Simulation summary

We ran DFT-r2SCAN on the Ag8Zn4MnSc3F28 (100) surface [Pm] and found that its specific surface energy is 0.54 J m⁻².